Simulation summary

Task: estimate the ωB97X-D3(BJ) result for gaseous WCl5(PMe3)⁺ (singlet, cation of: pentachloro(trimethylphosphine)tungsten).
Answer: largest chlorine–tungsten–phosphorus bond angle 172 deg